First-principles data

With r²SCAN, we obtain for MnLaNP (space group P4/nmm, no. 129) (no spin) a mean density of states in a window of roughly ±0.4 eV centred on E_F of 0.576 states/eV per atom and a total energy relative to the ferromagnetically initialized calculation of 379.7 meV per Mn atom.
With PBEsol, we obtain for CsKPdSi2 (space group P3m1) (on the lattice of CsRbPdSi2) a K_0 of 18 GPa.
With r²SCAN+SOC, we obtain for the Ba-Au-Ga compound BaAuGa₂ (space group Cmcm, no. 63) a cell volume per atom of 24.7 Å³ per atom.
Calculations on the Ru-Cu-Al compound RuCuAl₄ (space group C2/m, no. 12) with PET-OMat-S (machine-learned potential) (remark: doubtful: it relaxed to a cell whose proportions differ from the given one's by over 8%) yield an E_form of -0.34 eV per atom.